{"compound": "ZrNbCo₂Sn₂", "space_group": "P4̄m2", "method": "PBEsol", "formation energy [eV/atom]": -0.4}
{"compound": "TmAu2Ge2", "space_group": "I4/mmm", "method": "r2SCAN", "formation energy [eV/atom]": -0.4}
{"compound": "Fe5Be2P", "space_group": "Fmmm", "method": "r2SCAN", "formation energy [eV/atom]": -0.2}
{"compound": "Ca4UTaO9", "space_group": "P3c1", "method": "r2SCAN", "formation energy [eV/atom]": -3.4}
{"compound": "Ru₂ZrSn", "space_group": "Fm3̄m", "method": "PBE", "formation energy [eV/atom]": -0.6}
{"compound": "Cs2AgBi", "space_group": "Cmcm", "method": "r²SCAN+rVV10", "formation energy [eV/atom]": -0.4}
{"compound": "NaMgSiAs₄P", "space_group": "I4̄", "method": "r2SCAN", "formation energy [eV/atom]": -0.3}
{"compound": "Rb₂C₂O₄", "space_group": "Pbam", "method": "r2SCAN", "formation energy [eV/atom]": -1.7}